In2Al5P3As4 (R3m) by DFT (PBEsol) -> formation energy -0.38 eV/atom